1. Pt2Ge (Pnma): SCAN (remark: doubtful: it includes the strain energy of another functional's geometry) formation energy -0.38 eV/atom
2. In<sub>3</sub>As<sub>2</sub>Sb (Imm2, #44): PBE+D3(BJ) formation energy -0.13 eV/atom
3. LiSrV<sub>2</sub>O<sub>6</sub> (Cmmm, #65): PBE+U formation energy -2.56 eV/atom
4. Ba<sub>2</sub>PdH<sub>6</sub> (Cmce, #64): PET-MAD-S 1.6 (machine-learned potential) formation energy -0.56 eV/atom
5. Eu<sub>2</sub>SeTe (R-3m, #166): DFT-PBE formation energy -1.86 eV/atom
6. ZrSiO4 (P-3m1): DFT-PBE (remark: doubtful) formation energy -2.83 eV/atom [measured: ZrSiO4 (α, I41/amd): formation enthalpy = -2031.2 kJ/mol (298 K)]
7. Mn2SeO4F2 (C2/c): PBE+U formation energy -1.96 eV/atom
8. Na<sub>2</sub>GaBC<sub>2</sub> (P-6m2, #187): DFT-PBEsol (remark: doubtful) formation energy 0.47 eV/atom